DFT results

TiZnKSe3 (P21/m, monoclinic) | r2SCAN+rVV10 | volume per atom 25 Å^3/atom
Au2Cu8Pt (Immm, orthorhombic) | DFT (r2SCAN) | ε″ (interband, 3 eV) 8.8 | ε″ (interband, 5 eV) 4.7
Hf4SnC2Sb (P-6m2) | DFT (r2SCAN) | ε″ (interband, 3 eV) 13 | ε″ (interband, 5 eV) 11
ordered Mg0.2Cd0.8S (R3m, rhombohedral) | r2SCAN+rVV10 | bulk/shear modulus ratio 3.72 | longitudinal sound velocity vL 4.44 km s⁻¹ | transverse sound velocity 1.98 km s⁻¹ | mean acoustic wave velocity 2.23 km s⁻¹ | Debye temperature (ΘD) 229 K | minimal lattice thermal conductivity (k_min) 0.55 W/m·K